## Fd-3m Bi2Ir2O7(111) on R-3m RbLuSe2(0001)
r2SCAN+rVV10 results
d_min (film–substrate): 2.76 Å
dipole potential step across the interface: 4.26 eV

## Cmcm CrB(021) on P63/mmc K3P(0001)
r2SCAN+rVV10 results
remark: this method failed a lab check: work of separation
interfacial work of separation: 1.78 J/m^2

## Ni(001) on SrHfO3(001) (orthorhombic perovskite structure)
r2SCAN+rVV10 results
remark: this method failed a lab check: a work of adhesion's change between two substrates
interfacial work of separation: 1.79 J/m^2
work of adhesion (limited to the metal's work of cohesion): 1.79 J/m^2
contact angle: 113 °

## Si0.9Zr0.1O1.22N0.52/4H-SiC heterojunction
r2SCAN results
remark: a learned potential made the glass
density of the insulating layer: 2.678 g cm⁻³
insulator ε∞: 2.774

## CaAg(010) [Cmcm] on a La2O3(01-11) [P-3m1] substrate
r2SCAN+rVV10 results
d_min (film–substrate): 2.27 Å
dipole potential step across the interface: 1.11 eV

## 1L WSe2/TaC(100)
r2SCAN+rVV10 with HSE06 band edges results
remark: this method failed a lab check: a barrier's change between two contacts, against spectra
ΦBn: 0.34 eV
ΦBp: 1.409 eV

## LiPd(0001) [P-6m2] on an In(101) [I4/mmm] substrate
r2SCAN+rVV10 results
interfacial work of separation: 2.26 J/m^2
d_min (film–substrate): 2.61 Å
contact potential difference: 1.29 eV

## TiP on 4H-SiC(000-1)
r2SCAN with HSE06 band edges results
remark: this method failed its lab check
ΦBn: 1.79 eV
ΦBp: 1.34 eV

## Sm0.6Lu0.4O1.09N0.27/4H-SiC heterojunction
r2SCAN with hybrid band edges results
remark: a learned potential made the glass; 4f levels left out
valence band discontinuity (hole barrier): 0.696 eV

## HoAs(100) [Fm-3m] on a LaMg3(100) [Fm-3m] substrate
r2SCAN+rVV10 results
interfacial work of separation: 1.20 J/m^2
d_min (film–substrate): 2.65 Å
contact potential difference: 0.90 eV

## monolayer PtSe2 stacked on monolayer Mo0.25W0.75S2
r2SCAN+rVV10 with HSE06 band edges results
remark: this method failed a lab check: barrier for holes
valence band offset of the bottom layer with respect to the top layer: -0.080 eV

## Si0.21875Ge0.78125/Ge, (001) orientation, at the in-plane lattice constant of Si0.0625Ge0.9375
HSE06 + spin-orbit coupling results
conduction band offset of the second layer with respect to the first layer: 0.028 eV
valence band offset of the first layer with respect to the second layer: -0.163 eV
calculated Eg(first layer): 0.846 eV
calculated Eg(second layer): 0.712 eV

## monolayer WTe2 stacked on monolayer HfSeS
HSE06 with r2SCAN's spin-orbit shift results
remark: unreliable, as it has next to no gap
calculated Eg(bottom layer): 1.411 eV
calculated Eg(top layer): 1.139 eV

## SrNb4O6(001) [P4/mmm] on a RbCaF3(100) [Pm-3m] substrate
r2SCAN+rVV10 results
d_min (film–substrate): 2.30 Å
dipole potential step across the interface: 2.16 eV

## ZrTe3(001) [P21/m]/SnS2(0001) [P-3m1] Schottky contact
r2SCAN+rVV10 with HSE06 band edges results
remark: this method failed a lab check: a barrier's change between two metals on one substrate
ΦBn: 0.28 eV
ΦBp: 2.00 eV

## P43212 Cu2S(101) on Pm-3m PbTiO3(100)
r2SCAN+rVV10 with HSE06 band edges results
valence band offset of the film with respect to the substrate: 1.75 eV
conduction band offset of the film with respect to the substrate: 0.36 eV

## Th(111) [Fm-3m]/LaAlO3(0001) [R-3c] Schottky contact
r2SCAN+rVV10 with HSE06 band edges results
remark: this method failed a lab check: a barrier's change between two metals on one substrate
ΦBn: 0.66 eV
ΦBp: 4.58 eV

## W on F-terminated diamond(001)
r2SCAN results
interface energy: 0.08 J/m^2

## Si0.8Zr0.2O1.45N0.36/4H-SiC heterojunction
dielectric-dependent PBE0 results
remark: a learned potential made the glass
calculated insulator bandgap Eg: 6.778 eV

## ScIr contact to c-BN(110)
r2SCAN with HSE06 band edges results
remark: this method failed its lab check
ΦBn: 3.21 eV
ΦBp: 2.58 eV

## CdS(110) [F-43m]/Sc2Te3(001) [Fddd] heterointerface
r2SCAN+rVV10 with HSE06 band edges results
valence band offset of the film with respect to the substrate: -1.93 eV
conduction band offset of the film with respect to the substrate: -0.15 eV

## crystalline MoW/Al2O3, interfacial oxygen 7 nm⁻²
r2SCAN with HSE06 band edges results
remark: a learned potential made the glass; doubtful
ΦBp: 3.265 eV

## Sn(110) [I41/amd] on a Bi2S3(100) [Pnma] substrate
r2SCAN+rVV10 results
remark: this method failed a lab check: work of separation
interfacial work of separation: 0.45 J/m^2

## KNbO3/SrHfO3, (001) orientation, at the in-plane lattice constant of SrHfO3
a dielectric-dependent hybrid + spin-orbit coupling results
remark: this method failed a lab check: barrier for electrons
conduction band offset of the second layer with respect to the first layer: 2.992 eV

## Rh/Al2O3
r2SCAN with HSE06 band edges results
remark: a learned potential made the glass; doubtful
ΦBp: 3.474 eV

## Pt contact to GaSb(110)
r2SCAN with HSE06 band edges results
remark: this method failed a lab check: a barrier's change between two contacts on one III–V crystal; this method failed a lab check: a barrier's change between two nitrides or other such compounds on Si or Ge
ΦBn: 0.41 eV
ΦBp: 0.13 eV

## largely disordered BePt/HfO2, interfacial oxygen 7 nm⁻²
r2SCAN results
remark: a learned potential made the glass
electrode work function (WF) after interface cleavage: 5.246 eV

## In0.25Al0.75As0.4375Sb0.5625/In0.125Al0.375Ga0.5Sb, (001) orientation, at the in-plane lattice constant of GaSb
HSE06 + spin-orbit coupling results
conduction band offset of the second layer with respect to the first layer: 0.070 eV
valence band offset of the first layer with respect to the second layer: -0.426 eV
calculated Eg(first layer): 1.371 eV
calculated Eg(second layer): 1.014 eV

## Ti2C(111) [Fd-3m] on a CaF2(111) [Fm-3m] substrate
r2SCAN+rVV10 results
d_min (film–substrate): 2.11 Å
dipole potential step across the interface: 3.09 eV

## InN(10-10) [P63mc] on a NbO2(100) [I41/a] substrate
r2SCAN+rVV10 results
interfacial work of separation: 1.82 J/m^2
d_min (film–substrate): 1.91 Å
dipole potential step across the interface: 0.63 eV

## Cr on 4H-SiC(0001)
r2SCAN with HSE06 band edges results
remark: this method failed its lab check
ΦBn: 1.50 eV
ΦBp: 1.63 eV
experimental value: Cr on SiC: Schottky barrier for electrons 1.2 eV (300 K, n-type; average where reported values spread)

## RhTe(10-10) [P63/mmc] on a Si3N4(10-10) [P63/m] substrate
r2SCAN+rVV10 results
remark: this method failed a lab check: work of separation
interfacial work of separation: 1.11 J/m^2